Al₃Cu₂Ta (P4mm) was studied in PBEsol, where its ρλ figure of merit for c-axis transport equals 12.49 10⁻¹⁶ Ω m².